Simulation summary

(101) face of alpha-cristobalite SiO2 carrying 4.9 hydroxyls per square nanometre as single silanols, O atom (in F4HO2W; bonded to H and O; donating an H bond to O) of the adsorbed product of the step O-WF5* + H2O2 → O-WF4(OOH)* + HF (earlier: WF6 binds at O-H and loses F as HF), coverage 0.61 per nm² | r2SCAN ΔSCF on r2SCAN+rVV10 geometries (remark: its lab check passed, but had no case like this; the product may have lower forms) | O 1s core-level shift excluding final-state screening, relative to the same line of the substrate 1.94 eV
Si(100)-(2×1):Br with Br–Si–Si–Br dimers, O atom (in Cl2MoO2; bonded to Mo, and to Si of the surface) of reacted MoO2Cl2 (turned into BrCl2MoO2 (with Br from the slab, on Si)), coverage 0.85 per nm² | r2SCAN ΔSCF on r2SCAN+rVV10 geometries (remark: not checked against measurements; other products may be lower) | initial-state term of ΔEB(O 1s) relative to O attached to Mo in MoO2Cl2 gas -0.09 eV